First-principles data

With DD-PBE0 on HSE06 geometries, we obtain for Fe on Al's site in α-Al2O3 (space group R-3c) (charge -2, spin 3/2, about C3 symmetry, nucleus: Al with 6 O at 1.89 to 1.93 Å, 2.77 Å from the atom with the most spin) a quadrupole coupling eQVzz/h of ²⁷Al of 1.41 MHz and a net spin on the atom (in its Voronoi cell) of 0.001 electrons.